## ZnInGaO4 (R3m), Gd on Ga's site
DFT (r2SCAN) results
remark: this charge state isn't settled
distance from the Gd atom to its nearest neighbour, O (charge +1): 2.12 Å
displacement of the Gd atom from the lattice site (charge +1): 0.02 Å